First-principles data

With r2SCAN-D4//ωB97X-D3(BJ), we obtain for the gas-phase dissociative ionization e⁻ + Si(SiMe3)F2 → SiF2 + SiMe3⁺ + 2 e⁻ (remark: not checked against measurements) a 0 K thermochemical limit for the reaction of 7.86 eV.

Calculations on C on O's site in α-Al2O3 (R-3c) (charge 0, spin 1, about C2 symmetry, nucleus: Al with 5 O at 1.83 to 2.06 Å and 1 C at 2.09 Å, 2.09 Å from the atom with the most spin, mean of 2 alike) with r2SCAN on HSE06 geometries (remark: the sign means little, as η is near 1) yield a quadrupole coupling constant C_Q(²⁷Al) of -3.92 MHz.

With r²SCAN, we obtain for a Hf atom (bonded to 8 O at 2.03 to 2.73 Å; 5.3 Å into the amorphous HfO2 from the electrode's outer plane) in a stack of Ti3AlC(001)/a-HfO2/Ti3AlC(001) stack (remark: one small model of the interface; the stack's own moments are left out) a ground-state atoms-in-molecules (AIM) charge on Hf of 2.69 e.

With PBE0-D3(BJ)/SMD//B3LYP-D4, we obtain for the aqueous cleavage of the Ga-As bond of Ga(OH)2(H2O)-AsH2 (a cluster model of GaAs) by water (3 further explicit waters, in pure water, hydrolysis) (remark: this method missed its lab check; includes the metal's uptake of water; the metal may hold too few waters) a relative Gibbs energy of the pre-reactive complex (25 °C, separated reactants as zero) of -7.7 kJ mol⁻¹, a ΔG‡ of the first step (H transfer) measured from the separated reactants at 25 °C of 57.2 kJ mol⁻¹, a ΔG of INT relative to isolated reactants at 25 °C (bond uncleaved, no new non-water ligand on the metal) of 26.6 kJ mol⁻¹ and a ΔG_PC relative to isolated reactants (T = 25 °C) of 1.7 kJ mol⁻¹.

Calculations on the gas-phase ion-pair formation e⁻ + CF2 → CF⁺ + F⁻ + e⁻ with PBE0-D3(BJ)//ωB97X-D3(BJ) (remark: not checked against measurements) yield a 0 K thermochemical limit for the reaction of 11.41 eV.

Calculations on a Zn atom (bonded to 4 O; 3.57 Å from the defect) at interstitial H (charge -1; as H on metal; nearest metals Zn at 1.7 Å, Zn at 2.0 Å, Zn at 2.2 Å, Zn at 3.0 Å and Ga at 3.2 Å) in amorphous Ga-Zn oxide (Ga:Zn = 1:5) with r²SCAN (remark: not checked against measurements; a learned potential made the glass; usually not the lowest form at this charge; without the cell's charged background, about 0.2 eV higher per unit of positive charge; with the core hole its sign may differ) yield an initial-state contribution to the Zn 1s binding energy shift from the average over Zn atoms in the defect-free film of -0.20 eV and a Zn 1s BE shift (initial state only, same atom, defective minus pristine) of -0.05 eV.

Calculations on [Ni(CH4N2O)(H2O)5]²⁺ in aqueous solution (octahedral, triplet, ligand bound by 1 carbonyl O; ligand, in any protonation state: urea) with ωB97M-V/SMD//B3LYP-D4 with no outer waters yield a Wiberg bond order from Ni to the ligand's carbonyl O of 0.20 and a Ni–OH2 Wiberg bond index of 0.16.

Calculations on inward diffusion of H at the Ni-terminated δ-Ni2Si(100) surface (axes b < a < c, 1.9 H atoms/nm², from its most stable site up to 2.15 Å deep to that 2.15 to 4.3 Å deep) with BEEF-vdW on rescaled rev-vdW-DF2 geometries (remark: not checked against measurements) yield a zero-point-exclusive overall barrier height of 0.54 eV.

With HSE, we obtain for In_Si + H near the SiO2/Si(001) interface (3.6 Å into the Si from interface 1) (remark: one site in one model) a total spin moment in charge state 0 of 0.00 μB.

With rev-vdW-DF2, we obtain for Li interstitial within a freestanding 2H-MoTe2 monolayer an equilibrium charge state at midgap of 0.00 e.

With scalar-relativistic MP2, we obtain for an isolated system of one neutral manganese atom and one neutral copper atom (lowest electronic state found, classical scattering by the repulsive part of the potential, by centre-of-mass energy) (remark: not checked against measurements; less sure, as one determinant describes the pair poorly) a cross section for momentum transfer at an energy of 100 eV of 3.25 Å², a cross section for momentum transfer at an energy of 300 eV of 1.98 Å², a cross section for momentum transfer at an energy of 1000 eV of 1.06 Å² and a cross section for momentum transfer at an energy of 3000 eV of 0.560 Å².

Calculations on Ge on Si's site next to interstitial N in diamond cubic Si (Fd-3m) (charge +1, Cs symmetry, local vibrational mode: the 2nd highest of 2) with r²SCAN yield a ν_harm(¹⁵N) − ν_harm(¹⁴N) for isotopic substitution of the defect N of -21.6 cm-1.

Calculations on a Ga atom (bonded to 4 O at 1.83 to 1.90 Å) (the higher in coupling of 2 such) in low-density a-InGaZnO4 (ρ = 5.53 g/cm³) (defect-free, quenched sample 5) with r2SCAN with semicore states (remark: such values missed their lab check; a learned potential made the glass; the sign means little, as η is near 1) yield a gallium-71 quadrupolar coupling C_Q of -11.0 MHz.

With transition-state theory on r2SCAN+rVV10, we obtain for the etch step (*O)2Si(OH)2 + HCl(g) → (*O)SiCl(OH)2 + *OH (HCl breaking the Si-O back bond) on OH-covered amorphous SiO2 (4.1 nm⁻²) (at a site where one Si atom starts bonded to O at 1.60, O at 1.63, O at 1.64, O at 1.64 Å, 1.45 nm² cell) (remark: this method missed its lab check on barriers; one patch of a glass that a learned potential made; one site of one small amorphous model; the surface is metastable, as it has a lower form) a log10 r (r in s⁻¹ per free site) from the gas phase at 1 Torr, 25 °C of -17.8, a log10 r (r in s⁻¹ per free site) from the gas phase at 1 Torr, 250 °C of -9.2, a log10 r (r in s⁻¹ per free site) from the gas phase at 1 Torr, 600 °C of -4.5, a log10 of the rate constant (s⁻¹) from the adsorbed state at 25 °C of -13.4, a log10 of the rate constant (s⁻¹) from the adsorbed state at 250 °C of -2.7 and a log10 of the rate constant (s⁻¹) from the adsorbed state at 600 °C of 3.0.

With ωB97M-V//ωB97X-D3(BJ), we obtain for the gas-phase reaction e + BaBr → Br⁺ + Ba + 2e (remark: not checked against measurements) a 0 K thermochemical limit for the reaction of 15.57 eV.

Calculations on a Zr atom (bonded to 7 O at 2.02 to 2.28 Å; 3.0 Å from the defect's centre; 3.2 Å into the amorphous ZrO2 from the interface) at an O vacancy (charge +2; 1.7 Å into the amorphous ZrO2 from the interface) in a stack of bilayer of a-ZrO2 on top of a-Al2O3 with r2SCAN ΔSCF on HSE06 geometries (remark: atoms' shifts narrowly missed their lab check; one small model of the interface; includes a wider rearrangement of the stack) yield a ΔE_B(Zr 3d) referenced to the average line position inside the a-ZrO2 layer without the defect of 0.53 eV.